{"formula": "Ca2RhIrGe4", "sg": "Amm2", "xc": "r²SCAN", "Ca 3d PDOS at EF (states/eV/Ca atom)": 0.26, "Rh 4d PDOS at EF (states/eV/Rh atom)": 0.45, "Ir 5d PDOS at EF (states/eV/Ir atom)": 0.47, "Ge 4s PDOS at EF (states/eV/Ge atom)": 0.065, "Ge 4p PDOS at EF (states/eV/Ge atom)": 0.32}
{"formula": "Pd7InBi2Te2", "sg": "I4/mmm", "xc": "r²SCAN", "Pd 4d PDOS at EF (states/eV/Pd atom)": 0.20, "In 5s PDOS at EF (states/eV/In atom)": 0.081, "In 5p PDOS at EF (states/eV/In atom)": 0.17, "Bi 6s PDOS at EF (states/eV/Bi atom)": 0.027, "Bi 6p PDOS at EF (states/eV/Bi atom)": 0.47, "Te 5s PDOS at EF (states/eV/Te atom)": 0.030}
{"formula": "YCoZn4", "sg": "Pmma", "xc": "r²SCAN", "Y 4d PDOS at EF (states/eV/Y atom)": 0.84, "Co 3d PDOS at EF (states/eV/Co atom)": 0.78, "Zn 3d PDOS at EF (states/eV/Zn atom)": 0.011}
{"formula": "Ca2ZnSn", "sg": "Fm-3m", "xc": "r²SCAN", "Ca 3d PDOS at EF (states/eV/Ca atom)": 0.21, "Zn 3d PDOS at EF (states/eV/Zn atom)": 0.001, "Sn 5s PDOS at EF (states/eV/Sn atom)": 0.004, "Sn 5p PDOS at EF (states/eV/Sn atom)": 0.060}
{"formula": "Ca7Bi3N2", "sg": "I4/mmm", "xc": "r²SCAN+rVV10", "Ca 3d PDOS at EF (states/eV/Ca atom)": 0.10, "Bi 6s PDOS at EF (states/eV/Bi atom)": 0.003, "Bi 6p PDOS at EF (states/eV/Bi atom)": 0.58, "N 2p PDOS at EF (states/eV/N atom)": 0.35}
{"formula": "CaCuZnGa2", "sg": "I-4m2", "xc": "r²SCAN", "Ca 3d PDOS at EF (states/eV/Ca atom)": 0.41, "Cu 3d PDOS at EF (states/eV/Cu atom)": 0.13, "Zn 3d PDOS at EF (states/eV/Zn atom)": 0.017, "Ga 4s PDOS at EF (states/eV/Ga atom)": 0.050, "Ga 4p PDOS at EF (states/eV/Ga atom)": 0.55}
{"formula": "PdPt3B2", "sg": "Pm", "xc": "r²SCAN", "Pd 4d PDOS at EF (states/eV/Pd atom)": 0.15, "Pt 5d PDOS at EF (states/eV/Pt atom)": 0.17, "B 2p PDOS at EF (states/eV/B atom)": 0.17}
{"formula": "Cr2Pd9Sn", "sg": "P4/mmm", "xc": "r²SCAN", "Cr 3d PDOS at EF (states/eV/Cr atom)": 1.31, "Pd 4d PDOS at EF (states/eV/Pd atom)": 0.82, "Sn 5s PDOS at EF (states/eV/Sn atom)": 0.073, "Sn 5p PDOS at EF (states/eV/Sn atom)": 0.22}